Crystal; Space group; Method; Result
CaNiBN; P4/nmm; r2SCAN; "mean atoms-in-molecules (AIM) basin volume for Ca 11.6 Å^3; mean atoms-in-molecules (AIM) basin volume for Ni 12.5 Å^3; mean atoms-in-molecules (AIM) basin volume for B 6.2 Å^3; mean atoms-in-molecules (AIM) basin volume for N 16.3 Å^3"
YNiPt; Imma; r2SCAN; "mean atoms-in-molecules (AIM) basin volume for Y 14.4 Å^3; mean atoms-in-molecules (AIM) basin volume for Ni 14.3 Å^3; mean atoms-in-molecules (AIM) basin volume for Pt 21.9 Å^3"
CoGa4; R-3m; r2SCAN; "mean atoms-in-molecules (AIM) basin volume for Co 13.7 Å^3; mean atoms-in-molecules (AIM) basin volume for Ga 17.3 Å^3"
Y6InAl5; Immm; r2SCAN; "mean atoms-in-molecules (AIM) basin volume for Y 17.9 Å^3; mean atoms-in-molecules (AIM) basin volume for In 31.8 Å^3; mean atoms-in-molecules (AIM) basin volume for Al 29.6 Å^3"
Sr3LaAl3TaO12; Amm2; r2SCAN; "mean atoms-in-molecules (AIM) basin volume for Sr 15.1 Å^3; mean atoms-in-molecules (AIM) basin volume for La 16.9 Å^3; mean atoms-in-molecules (AIM) basin volume for Al 3.2 Å^3; mean atoms-in-molecules (AIM) basin volume for Ta 8.4 Å^3; mean atoms-in-molecules (AIM) basin volume for O 12.4 Å^3"
C15H17NO2; P21; r2SCAN+rVV10; "mean atoms-in-molecules (AIM) basin volume for C 9.5 Å^3; mean atoms-in-molecules (AIM) basin volume for H 6.6 Å^3; mean atoms-in-molecules (AIM) basin volume for O 15.7 Å^3; mean atoms-in-molecules (AIM) basin volume for N 11.8 Å^3"
RbCu2CrS4; Ama2; r2SCAN; "mean atoms-in-molecules (AIM) basin volume for Rb 28.6 Å^3; mean atoms-in-molecules (AIM) basin volume for Cu 13.2 Å^3; mean atoms-in-molecules (AIM) basin volume for Cr 9.8 Å^3; mean atoms-in-molecules (AIM) basin volume for S 29.4 Å^3"
Na2SmTbSe4; P2/m; r2SCAN+rVV10; "mean atoms-in-molecules (AIM) basin volume for Na 9.5 Å^3; mean atoms-in-molecules (AIM) basin volume for Sm 18.3 Å^3; mean atoms-in-molecules (AIM) basin volume for Tb 16.9 Å^3; mean atoms-in-molecules (AIM) basin volume for Se 37.8 Å^3"
LaNi2Cu; R-3m; r2SCAN; "mean atoms-in-molecules (AIM) basin volume for La 19.8 Å^3; mean atoms-in-molecules (AIM) basin volume for Ni 14.3 Å^3; mean atoms-in-molecules (AIM) basin volume for Cu 13.6 Å^3"
Pd8Pt2Al; C2/m; r2SCAN; "mean atoms-in-molecules (AIM) basin volume for Pd 15.4 Å^3; mean atoms-in-molecules (AIM) basin volume for Pt 16.6 Å^3; mean atoms-in-molecules (AIM) basin volume for Al 6.6 Å^3"
Ca2Ir3GaGe4; P-4m2; r2SCAN; "mean atoms-in-molecules (AIM) basin volume for Ca 13.3 Å^3; mean atoms-in-molecules (AIM) basin volume for Ir 24.5 Å^3; mean atoms-in-molecules (AIM) basin volume for Ga 15.8 Å^3; mean atoms-in-molecules (AIM) basin volume for Ge 16.8 Å^3"
BaMg2PtAl; P4/mmm; r2SCAN; "mean atoms-in-molecules (AIM) basin volume for Ba 31.8 Å^3; mean atoms-in-molecules (AIM) basin volume for Mg 10.3 Å^3; mean atoms-in-molecules (AIM) basin volume for Pt 58.2 Å^3; mean atoms-in-molecules (AIM) basin volume for Al 17.2 Å^3"
Ti3WIr2; P4/mmm; r2SCAN; "mean atoms-in-molecules (AIM) basin volume for Ti 9.1 Å^3; mean atoms-in-molecules (AIM) basin volume for W 20.5 Å^3; mean atoms-in-molecules (AIM) basin volume for Ir 21.5 Å^3"
Mg8PtCu2; C2/m; r2SCAN; "mean atoms-in-molecules (AIM) basin volume for Mg 7.7 Å^3; mean atoms-in-molecules (AIM) basin volume for Pt 53.1 Å^3; mean atoms-in-molecules (AIM) basin volume for Cu 44.2 Å^3"
Ir2CrGe; I4/mmm; r2SCAN; "mean atoms-in-molecules (AIM) basin volume for Ir 17.2 Å^3; mean atoms-in-molecules (AIM) basin volume for Cr 9.1 Å^3; mean atoms-in-molecules (AIM) basin volume for Ge 11.8 Å^3"
Sc4AuSnN2; P-6m2; r2SCAN; "mean atoms-in-molecules (AIM) basin volume for Sc 10.5 Å^3; mean atoms-in-molecules (AIM) basin volume for Au 28.3 Å^3; mean atoms-in-molecules (AIM) basin volume for Sn 30.6 Å^3; mean atoms-in-molecules (AIM) basin volume for N 15.1 Å^3"